Formula  Space group  Case  Method  Remark  Substitution energy [eV]
ZnSn2  I4/mcm  Mg substituting for Zn, 1 in 8  r2SCAN  -  -0.38
monoclinic Tl$_{5}$Nb$_{2}$S$_{4}$Br$_{9}$  C2/m, no. 12  lead replacing thallium (6-fold site), substituted fraction x = 1/10  PBEsol  -  1.02
monoclinic Bi$_{2}$AgIrO$_{8}$  P2/m, no. 10  selenium replacing bismuth, substituted fraction x = 1/4  optB88-vdW  doubtful: it includes the strain energy of another functional's geometry  2.03
monoclinic PtLaSi$_{2}$  C2/c, no. 15  nickel replacing silicon (3-fold site), substituted fraction x = 1/16  r2SCAN  -  0.79
rhombohedral Ga$_{2}$Zn$_{2}$Pt$_{2}$Mg  R-3m, no. 166  nickel replacing platinum, substituted fraction x = 1/8  r2SCAN  -  1.19
monoclinic ordered Ga$_{0.5}$Al$_{1.5}$BP$_{3}$  C2, no. 5  tellurium replacing phosphorus (next to 2 Al and 2 B), substituted fraction x = 1/18  SevenNet-l3i5 (machine-learned potential)  -  0.92
rhombohedral SnSrO$_{3}$  R-3c, no. 167  antimony replacing tin, substituted fraction x = 1/8  WC  doubtful: it includes the strain energy of another functional's geometry  1.34
tetragonal Mn$_{4}$N$_{3}$  I4/mmm, no. 139  chromium replacing manganese (5-fold site), substituted fraction x = 1/20  r2SCAN  -  -0.32
L12 Cu$_{3}$Pd  -  magnesium replacing palladium, substituted fraction x = 1/8  BEEF-vdW  -  0.01
monoclinic Ti$_{2}$HfMg$_{3}$N$_{6}$  C2/m, no. 12  silicon replacing nitrogen (site 2 of 2), substituted fraction x = 1/18  PET-OMat-S (machine-learned potential)  -  6.75
hexagonal NiLaSb  P6$_{3}$/mmc, no. 194  silicon replacing antimony, substituted fraction x = 1/8  r2SCAN+SOC  -  0.69
HfRu2Si2  I4/mmm  Ga substituting for Si, 1 in 10  r2SCAN  -  1.29